Calculated properties

crystal  symmetry  system  theory  theoretical VBM–CBM gap [eV]
BiNO2F6  #65  at 3 GPa  r2SCAN+D3(BJ)  3.6